| crystal | system | functional | remark | ΔE_seg (bulk Cu substitutional reference, negative = exothermic segregation) [eV] |
|---|---|---|---|---|
| Zn at the Σ11 (332)[1-10] symmetric tilt grain boundary of fcc Cu | solute on the Cu site 2.4 Å away from the interface plane, boundary area of 1.20 nm² per solute atom | r2SCAN | this method missed its lab check | 0.00 |